First-principles data

At the r2SCAN+rVV10 level, the reaction Si-CH3 + HF → Si-F + CH4 of one molecule with one Si-CH3 bond in hydrogenated amorphous silicon carbide (SiC:H) with 42% H (modelled as Si40C44H60) (at one 1.88 Å bond picked as typical, with the attacked Si bonded to 1 H and 3 C, and the leaving C to 3 H and 1 Si at angles of 109°, 111° and 115° to the bond, at the transition state) (remark: the glass is a bond-switching model) shows an attacked-Si Bader charge of 2.68 e, a QTAIM charge of the leaving C atom of -0.40 e, a partial charge (Bader) on the molecule's F of -0.80 e and a transferred-H Bader charge of 0.19 e.
According to r2SCAN+rVV10, the reaction Si-CH3 + HF → Si-F + CH4 of one molecule with one Si-CH3 bond in hydrogenated amorphous silicon carbonitride (SiCN:H) with 39% H (modelled as Si36N22C28H54) (at one 1.85 Å bond picked for a low product, with the attacked Si bonded to 2 N and 2 C, and the leaving C to 3 H and 1 Si at angles of 108°, 110° and 114° to the bond, in the product) (remark: the glass is a bond-switching model) has an attacked-Si Bader charge of 3.08 e and a partial charge (Bader) on the molecule's F of -0.88 e.